| Crystal | Theory | Result |
|---|---|---|
| CH3C(CH2)(CH3)NH2 adsorbed on Mo(110) | rev-vdW-DF2 | smallest bond length between C of the adsorbate and Mo of the surface 2.29 Å; smallest bond length between H of the adsorbate and Mo of the surface 2.06 Å; smallest bond length between N of the adsorbate and Mo of the surface 2.27 Å; d(C–H) in the adsorbate 1.15 Å; d$_{max}$(C-C) within the adsorbate 1.55 Å; d(C–N) in the adsorbate 1.51 Å |
| CHCHCC* on the Mo/N-terminated β-Mo$_2$N(001) surface | rev-vdW-DF2 | smallest bond length between C of the adsorbate and Mo of the surface 2.14 Å; d$_{max}$(C-C) within the adsorbate 1.46 Å; d(C–H) in the adsorbate 1.10 Å |